Computed values

PET-MAD-S 1.6 (machine-learned potential) gives tin substituting for indium (Sn_In) (4-fold site) in cubic CaIn5O8 [F-43m] (1 in 20) a substitution energy E_sub of -0.28 eV.
DFT (r2SCAN) gives the monoclinic ordered KTe0.5Se1.5 (001) surface [P2_1/c] (12.5 Å film) a calculated direct gap E_g,dir of 2.152 eV.
rMS-RPBEl gives a (110) film of Zr2NbAg (about 7 Å thick) an E_vac − E_F of 3.94 eV.
BEEF-vdW gives rhombohedral Hf2Zr2C3O [R-3m] an electronic density of states near the Fermi level (within about 0.4 eV) of 0.294 states/eV per atom.
OFR2 predicts that boron substituting for carbon (B_C) in cubic Ti2C (25% B) has an electronic density of states near the Fermi level (within about 0.4 eV) of 0.608 states/eV per atom.
hybrid DFT (HSE06) gives the (11-20) surface of Ta2AlC [R3m] (6.1 Å film) a calculated band gap E_g of 0.00 eV. Experiment gives bulk Ta2AlC (211 MAX phase, P63/mmc) a band gap of 0 eV (a metal, no gap).
DFT (PBEsol) predicts that monoclinic Ba3ZnHgP4 [Cm] has a volume of 25.9 A^3/atom.
hybrid DFT (HSE06) gives a (100) film of ordered W0.75Mo0.25C (about 7 Å thick ({11-20} on the underlying hexagonal axes), with Cr for the outermost Mo) (remark: doubtful) a spin polarisation near the Fermi level of -9.21 % and a maximum spin magnetic moment on a single atom of 2.181 μ_B.
r²SCAN+rVV10 predicts that Bi substituting for Mo (site 2 of 2) in Zn3Mo2O9 [P21/m] (1 in 4) has a total magnetic moment per cell of 1 μ_B and a maximum spin magnetic moment on a single atom of 0.221 μ_B.
hybrid DFT (HSE06) gives the XA-type Fe2CoSi (110) surface (3.9 Å film) a net magnetic moment μ of 1.93 Bohr magnetons per atom.
r²SCAN+rVV10 gives niobium substituting for tin (Nb_Sn) in thoreaulite (Ta2SnO6) (1 in 4) a total magnetic moment per cell of 3 μ_B and a maximum spin magnetic moment on a single atom of 1.245 μ_B.
DFT-LDA gives tetragonal ordered Ba0.5Ca0.5Te2 [P4/nbm] (remark: doubtful: it includes the strain energy of another functional's geometry) a formation energy per atom of -1.17 eV/atom.
DFT (r2SCAN) gives orthorhombic Ca3Cd4 [Immm] a formation energy per atom of -0.34 eV/atom.
BEEF-vdW gives antimony substituting for titanium (Sb_Ti) in cubic Ba2ZrTiO6 [Fm-3m] (1 in 4) a substitution energy E_sub of 6.05 eV.
hybrid DFT (HSE06) predicts that tungsten substituting for titanium (W_Ti) (14-fold site) in tetragonal Ti3MnRh2 [P4/mmm] (1 in 12) has an electronic density of states near the Fermi level (within about 0.4 eV) of 0.503 states/eV per atom.
OFR2 gives monoclinic Sc6N5 [C2/m] an electronic density of states near the Fermi level (within about 0.4 eV) of 0.208 states/eV per atom.
r²SCAN+rVV10 gives the trigonal LiCrSe2 (11-20) surface [P-3m1] (10.9 Å film) a maximum spin magnetic moment on a single atom of 3.078 μ_B.
r²SCAN+rVV10 predicts that the monoclinic NaO2Cl (001) surface [C2/c] (11.4 Å film) has an EA of 2.35 eV.
DFT (PBEsol) predicts that Chevrel-phase NaMo6Se8 has an electronic density of states near the Fermi level (within about 0.4 eV) of 0.552 states/eV per atom.
r²SCAN+D3(BJ) gives phosphorus substituting for sulfur (P_S) (next to 3 Ti) in trigonal TiMoS2Se2 [P3m1] (1 in 8) a cell parameter a of 3.331 Å, a c-axis length of 12.28 Å, an avg. dopant–NN distance (3 neighbors) of 2.392 Å and a volume change per atom of -0.772 %.
hybrid DFT (HSE06) predicts that the orthorhombic ZrNi5B2 (100) surface [Immm] (5.1 Å film) has a calculated band gap E_g of 0.00 eV.
hybrid DFT (HSE06) gives neutral zinc on the magnesium site (Zn_Mg) in cubic ordered Mg0.5Zn0.5La [Fm-3m] (32-atom cell) an electronic density of states near the Fermi level (within about 0.4 eV) of 0.789 states/eV per atom.
hybrid DFT (HSE06) gives monoclinic Zr3Nb2N5 [C2/m] an electronic density of states near the Fermi level (within about 0.4 eV) of 0.263 states/eV per atom.
DFT (PBEsol) predicts that neutral hydrogen at an interstitial site (H_i) in monoclinic Pb2Cd2SnSe5 [C2/m] (30-atom cell, from the pure elements) has an energy of formation of 1.26 eV.
SCAN gives a neutral oxygen interstitial (O_i) in monoclinic K2SrCd2O4 [C2/m] (27-atom cell, from the pure elements) (remark: doubtful: it includes the strain energy of another functional's geometry) an energy of formation of 0.32 eV.
DFT (r2SCAN) predicts that iron substituting for titanium (Fe_Ti) in cubic TiAl3 (1 in 8) has an electronic density of states near the Fermi level (within about 0.4 eV) of 0.489 states/eV per atom, a spin polarisation near the Fermi level of -7.47 %, a total magnetic moment per cell of 3.345 μ_B and a maximum spin magnetic moment on a single atom of 2.671 μ_B.
r²SCAN+D3(BJ)-ATM predicts that a neutral iodine monovacancy (V_I) (site 1 of 2) in rhombohedral BaSrTl2I6 [R3] (30-atom cell, from the pure elements) (remark: doubtful: it includes the strain energy of another functional's geometry) has an energy of formation of 3.81 eV.
OFR2 gives bismuth substituting for selenium (Bi_Se) (site 9 of 9) in monoclinic Ta4MoSSe9 [Cm] (1 in 27) (remark: doubtful: it includes the strain energy of another functional's geometry) a substitution energy E_sub of 2.12 eV.
DFT (r2SCAN) gives a neutral gadolinium monovacancy (V_Gd) in tetragonal GdSnO [P4/nmm] (24-atom cell) a spin polarisation near the Fermi level of -2.80 %, a total magnetic moment per cell of 48.3 μ_B and a maximum spin magnetic moment on a single atom of 6.748 μ_B.
SOGGA gives nitrogen substituting for oxygen (N_O) (site 1 of 2) in tetragonal ScGe2TaO8 [I-4m2] (1 in 32) (remark: doubtful: it includes the strain energy of another functional's geometry) a substitution energy E_sub of 4.85 eV.
MVS predicts that monoclinic ScAu8Ag2 [C2/m] has an electronic density of states near the Fermi level (within about 0.4 eV) of 0.273 states/eV per atom.
DFT (PBEsol) predicts that the trigonal IrRhCoCu (11-20) surface [P3m1] (5.3 Å film) has a nearest-neighbor distance averaged over all atoms of 2.446 Å, a vertical distance between the film's topmost and bottommost nuclei of 3.909 Å and a minimum atomic pair distance r_min of 2.392 Å.